At the rev-vdW-DF2 level, an ordered monolayer of the phosphonic acid C8H19O3P (R-PO(OH)2 → RPO3* + H2, R = octyl) on bare Cu(100) (5.26 molecules per nm², 2 per cell) (remark: not checked against measurements) shows an energy change per molecule on reaction of the gas with the uncoated surface (negative if energy is released) of -0.91 eV, a SAM formation energy per area vs the unfunctionalized surface and gas-phase precursor (favorable when negative) of -4.8 eV/nm² and a work function of the bare surface of 4.81 eV.